DFT results

DFT-LDA gives Mo₃PtS₇Te in P3m1 a formation enthalpy of -0.65 eV per atom.

PET-OMAD-S (machine-learned potential) gives BaSrPb in F4̄3m a formation enthalpy of -0.51 eV per atom.

HSE gives Cs2SeN2 in R-3m a formation enthalpy of -0.67 eV per atom.

GGA-PBEsol gives Al₂ZnSnN₄ in Pm a formation enthalpy of -0.69 eV per atom.

r²SCAN predicts that Lu₃GeSe₂ in Immm has a formation enthalpy of -1.66 eV per atom.

HSE predicts that ZrTa₃Zn₂ in Fmm2 has a formation enthalpy of 0.02 eV per atom.

DFT-LDA predicts that SrNb₂O₆ in C2/m (remark: doubtful: it includes the strain energy of another functional's geometry) has a formation enthalpy of -3.23 eV per atom.

N12 predicts that Pd₂InGa in P4/mmm has a formation enthalpy of -0.63 eV per atom.